reactant complex of the gas-phase oxidative addition RhCp + HCl → RhHCpCl, in the S = 1 spin state / PBE0-D3(BJ)//ωB97X-D3(BJ) (remark: not checked against measurements) / enthalpy relative to the separated reactants at 298 K -50.9 kJ mol⁻¹
H_i in the interfacial region of Si4O5N2 on Si(001), 0.5 Å from interface 2 into the Si, q = +1: bonded to 1 N, q = -1: bonded to 1 Si / HISS (remark: one site in one model; its depth differs with its charge; the same calculation in HSE06 missed its lab check) / (+1/-1) charge transition level above the Si VBM 1.37 eV
V_O near the a-HfO2/a-InGaZnO4 interface, interface 2, depth 5.2 Å into a-InGaZnO4, CN(Ga) = 1, CN(In) = 2, Fermi energy at the a-InGaZnO4 VBM, molecular O2 as reference / HSE06 (remark: one site in one model; includes a wider rearrangement of the stack; not converged with the cell's size; not checked against measurements) / formation energy, charge state +1 1.47 eV
CoAl in Pm-3m, free-standing 0.66 nm diameter [110] nanowire, 12 atoms per repeat, as Al6Co6 / r2SCAN on rescaled PBEsol geometries (remark: this method missed its lab check on elements' work functions) / work function Φ 4.37 eV
Mg replacing Ga near the interface of an amorphous HfO2 layer on amorphous InGa3Zn2O8, distance from interface 1 into the amorphous InGa3Zn2O8: 2.9 Å / r2SCAN (remark: one site in one model; shallow levels aren't counted) / thermodynamically stable charge state with E_F at the valence band maximum of amorphous InGa3Zn2O8 0.00 e / equilibrium defect charge in the n-type limit, E_F = E_C of amorphous InGa3Zn2O8 -1 e
3C-SiC, N_i defect / HSE06 (remark: a lower state may be missing; a charge may not be stable; this method missed its lab check) / E(0/-1) - E_VBM 2.22 eV / E_CBM - E(0/-1) 0.01 eV
gas-phase reaction TiH(OMe)3 → Ti(OMe)3 + H / r2SCAN-D4//PBE0-D3(BJ) (remark: not checked against measurements) / bond dissociation enthalpy at 298 K 261.3 kJ mol⁻¹
HfO2:Eu (Pca2₁, 12.5% cation-site substitution, 3.12% of O sites vacant for charge balance), at zero stress, single quasirandom Hf28Eu4O62 supercell without domain walls, tensor axes: 1 long axis, 3 along P (P = 0 in fluorite) / PBEsol (remark: not checked against measurements) / stiffness coefficient C11 318 GPa / stiffness coefficient C22 362 GPa / stiffness coefficient C33 365 GPa / stiffness coefficient C23 129 GPa / stiffness coefficient C13 111 GPa / stiffness coefficient C12 141 GPa
clean Si(100)-p(2×2) surface with asymmetric dimers, Si atom (in Cl5Si2; bonded to 3 Cl and Si) of reacted Si2Cl6 (split into Cl5Si2 (on Si) and Cl (on Si)), areal coverage of 0.85 per square nanometer / HSE06 ΔSCF on r2SCAN+rVV10 geometries (remark: not checked against measurements; other products may be lower) / Si 2p3/2 XPS chemical shift referenced to the Si atom bonded to Si and 3 Cl in the free Si2Cl6 molecule -1.32 eV
OH-terminated a-SiO2, 4.1 OH/nm², etch step (*O)3Si(OH) + HCl(g) + H2O(g) → (*O)3SiCl + H2O(g) + H2O(g) (HCl replacing OH, with H2O as the proton's relay), one Si at the site coordinated before the step to O at 1.59, 1.61, 1.64 and 1.65 Å, 1.45 nm² simulation cell / r2SCAN+rVV10 (remark: one patch of a glass that a learned potential made; one site of one small amorphous model; the surface is metastable, as it has a lower form) / bond length of the newly formed Si–Cl bond in the product state 2.02 Å
ordered Hf0.5Zr0.5O2 in Pc, C_O defect, polar orthorhombic phase, Hf and Zr in alternate (001) planes, charge -1, spin 1/2, on the O site with 2 Hf and 2 Zr at a mean 2.19 Å, about C1 symmetry, nucleus: C with 2 Hf at 2.14 to 2.23 Å and 2 Zr at 2.19 to 2.21 Å, part of the defect and with the most spin / r2SCAN on HSE06 geometries (remark: this charge is never the stable one; in a test radical the isotropic part was over 25% off the all-electron value) / ¹³C isotropic hyperfine parameter a_iso 78.0 MHz / b(¹³C) (where A∥ = a + 2b) 59.5 MHz
amorphous HfO2 film surface with an areal OH density of 6.7/nm², reaction butanal → C4H7O* + H* (as an enolate), lateral cell area: 1.19 nm² / rev-vdW-DF2//r2SCAN+rVV10 (remark: not checked against measurements; one patch of a glass that a learned potential made) / energy change from isolated reactants to adsorbed products, surface annealed -0.76 eV